{"compound": "cubic Mn2FeSi", "space_group": "F-43m", "system": "(110) face, outermost layer Mn2FeSi, subsurface Mn2FeSi", "method": "r2SCAN meta-GGA", "outer atoms move out from slab middle (Fe) [Å]": 0.06, "outer atoms move out from slab middle (Si) [Å]": 0.00}
{"compound": "Co3N", "space_group": "P6322", "system": "(0001) surface, ending in 3 Co over N", "method": "r2SCAN meta-GGA", "work function [eV]": 4.7}
{"compound": "tetragonal Ba3InSe4Br", "space_group": "I4/mcm", "system": "V_Se center, at the allowed chemical potentials that minimize its formation energy", "method": "r2SCAN+rVV10 with HSE06 band edges", "formation energy with Fermi level in mid gap [eV]": 1.24}
{"compound": "monoclinic Na3GaB4O9", "space_group": "P2_1/m", "system": "(100) face, outermost layer Na, subsurface 2 O, from the bulk band edges", "method": "r2SCAN meta-GGA", "electron affinity [eV]": 0.5}
{"compound": "tetragonal Cu2InGaS4", "space_group": "I-4", "system": "(110) face, outermost layer CuInS2, subsurface S, from the bulk band edges", "method": "r2SCAN meta-GGA", "ionization energy [eV]": 5.2}
{"compound": "tetragonal MnCrSnO6", "space_group": "P4_2nm", "system": "(110) face, outermost layer 2 O, subsurface O, from the bulk band edges", "method": "r2SCAN+U", "electron affinity [eV]": 6.3}
{"compound": "monoclinic CuCdGaS3", "space_group": "Cm", "system": "Cu_Ga center, at the allowed chemical potentials that minimize its formation energy", "method": "r2SCAN with HSE06 band edges", "remark": "further charges may be stable", "formation energy with Fermi level in mid gap [eV]": 0.20}
{"compound": "LuNbO4", "space_group": "P2/c", "system": "Co on Nb's site", "method": "r2SCAN with HSE06 band edges", "remark": "further charges may be stable", "unpaired electrons (charge +1)": 3, "unpaired electrons (charge 0)": 2, "unpaired electrons (charge -1)": 5, "unpaired electrons (charge -2)": 4, "unpaired electrons (charge -3)": 3}
{"compound": "monoclinic RbLiPbS2", "space_group": "C2/m", "method": "r2SCAN+rVV10", "energy of formation [eV/atom]": -1.1}
{"compound": "HfZr2NiIr2Ga3", "space_group": "Amm2", "system": "(010) surface, ending in Zr over Ir", "method": "r2SCAN meta-GGA", "tensile surface stress averaged over directions [N/m]": 1.9}
{"compound": "monoclinic AgMnTe4", "space_group": "C2/m", "method": "r2SCAN+rVV10", "energy of formation [eV/atom]": -0.2}
{"compound": "tetragonal SrZnPF", "space_group": "P4/nmm", "system": "P_F center", "method": "r2SCAN with HSE06 band edges", "transition level above valence band (+2/0) [eV]": 0.51, "transition level below conduction band (+2/0) [eV]": 1.21}